First-principles data

orthorhombic La3Pd4Al4 [No. 71] | DFT (r2SCAN) | occupation n_5d per La atom: 2.2 | occupied La 5d band center relative to the Fermi level: -2.50 eV | occupation n_4f per La atom: 0.2 | occupied La 4f band center relative to the Fermi level: -2.03 eV | occupation n_4d per Pd atom: 9.2 | occupied Pd 4d band center relative to the Fermi level: -3.62 eV
tetragonal Fr3LaCl6 [No. 84] | r2SCAN+rVV10 | occupation n_5d per La atom: 1.6 | occupation n_4f per La atom: 0.2 | centre of gravity of the occupied La 4f states with respect to the top of the valence band: -0.42 eV | occupation n_3p per Cl atom: 5.6 | centre of gravity of the occupied Cl 3p states with respect to the top of the valence band: -0.68 eV
Mg6Ag3Zn [P21/m] | DFT (r2SCAN) | occupation n_4d per Ag atom: 9.9 | occupied Ag 4d band center relative to the Fermi level: -5.47 eV | occupation n_3d per Zn atom: 10 | occupied Zn 3d band center relative to the Fermi level: -7.60 eV
tetragonal KTl4F5 [No. 87] | DFT (r2SCAN) | occupation n_2p per F atom: 5.7 | centre of gravity of the occupied F 2p states with respect to the top of the valence band: -2.29 eV
Mg5PtAu6 [Immm] | DFT (r2SCAN) | occupation n_5d per Pt atom: 9.3 | occupied Pt 5d band center relative to the Fermi level: -2.69 eV | occupation n_5d per Au atom: 9.8 | occupied Au 5d band center relative to the Fermi level: -5.00 eV
orthorhombic Y2Ni2Si3 [No. 63] | DFT (r2SCAN) | occupation n_4d per Y atom: 2.4 | occupied Y 4d band center relative to the Fermi level: -2.81 eV | occupation n_3d per Ni atom: 8.9 | occupied Ni 3d band center relative to the Fermi level: -2.07 eV | occupation n_3p per Si atom: 3.0 | occupied Si 3p band center relative to the Fermi level: -3.37 eV
monoclinic Ta4V2Ga3C3 [No. 15] | DFT (r2SCAN) | occupation n_5d per Ta atom: 3.9 | occupied Ta 5d band center relative to the Fermi level: -3.67 eV | occupation n_3d per V atom: 3.9 | occupied V 3d band center relative to the Fermi level: -2.56 eV | occupation n_4s per Ga atom: 1.1 | occupied Ga 4s band center relative to the Fermi level: -6.89 eV
C14H18N4 [Pc] | r2SCAN+rVV10 | occupation n_2p per C atom: 2.8 | centre of gravity of the occupied C 2p states with respect to the top of the valence band: -5.77 eV | occupation n_1s per H atom: 0.7 | centre of gravity of the occupied H 1s states with respect to the top of the valence band: -6.26 eV | occupation n_2p per N atom: 3.2 | centre of gravity of the occupied N 2p states with respect to the top of the valence band: -5.00 eV
orthorhombic BaMn2PN [No. 63] | DFT (r2SCAN) | occupation n_5p per Ba atom: 6.0 | centre of gravity of the occupied Ba 5p states with respect to the top of the valence band: -14.03 eV | occupation n_3d per Mn atom: 5.5 | centre of gravity of the occupied Mn 3d states with respect to the top of the valence band: -2.80 eV | occupation n_3p per P atom: 4.5 | centre of gravity of the occupied P 3p states with respect to the top of the valence band: -3.13 eV
tetragonal Sc2Ru2Ga [No. 127] | DFT (r2SCAN) | occupation n_3d per Sc atom: 1.7 | occupied Sc 3d band center relative to the Fermi level: -2.42 eV | occupation n_4d per Ru atom: 7.6 | occupied Ru 4d band center relative to the Fermi level: -2.30 eV | occupation n_4s per Ga atom: 1.2 | occupied Ga 4s band center relative to the Fermi level: -7.20 eV
orthorhombic CaB2C6 [No. 42] | DFT (r2SCAN) | occupation n_2p per B atom: 2.2 | centre of gravity of the occupied B 2p states with respect to the top of the valence band: -4.88 eV | occupation n_2p per C atom: 3.2 | centre of gravity of the occupied C 2p states with respect to the top of the valence band: -5.37 eV
VRh6Sn [P4/mmm] | DFT (r2SCAN) | occupation n_3d per V atom: 3.7 | occupied V 3d band center relative to the Fermi level: -2.36 eV | occupation n_4d per Rh atom: 8.2 | occupied Rh 4d band center relative to the Fermi level: -2.84 eV | occupation n_5s per Sn atom: 1.3 | occupied Sn 5s band center relative to the Fermi level: -8.17 eV
monoclinic Y3Pt2Sn4 [No. 12] | DFT (r2SCAN) | occupation n_4d per Y atom: 2.0 | occupied Y 4d band center relative to the Fermi level: -2.41 eV | occupation n_5d per Pt atom: 9.1 | occupied Pt 5d band center relative to the Fermi level: -3.47 eV | occupation n_5s per Sn atom: 1.3 | occupied Sn 5s band center relative to the Fermi level: -7.96 eV
monoclinic Cu2NiAsO6 [No. 15] | r2SCAN+U | occupation n_4p per As atom: 1.2 | centre of gravity of the occupied As 4p states with respect to the top of the valence band: -5.56 eV | occupation n_2p per O atom: 5.0 | centre of gravity of the occupied O 2p states with respect to the top of the valence band: -3.25 eV
monoclinic Na2Ti(BO3)2 [No. 12] | DFT (r2SCAN) | occupation n_3d per Ti atom: 2.0 | centre of gravity of the occupied Ti 3d states with respect to the top of the valence band: -4.02 eV | occupation n_2p per B atom: 1.0 | centre of gravity of the occupied B 2p states with respect to the top of the valence band: -4.81 eV | occupation n_2p per O atom: 5.0 | centre of gravity of the occupied O 2p states with respect to the top of the valence band: -3.07 eV
Sb8Se9S3 [P-1] | r2SCAN+rVV10 | occupation n_5s per Sb atom: 1.9 | centre of gravity of the occupied Sb 5s states with respect to the top of the valence band: -8.28 eV | occupation n_5p per Sb atom: 2.5 | occupation n_4p per Se atom: 4.5 | centre of gravity of the occupied Se 4p states with respect to the top of the valence band: -2.47 eV | occupation n_3p per S atom: 4.6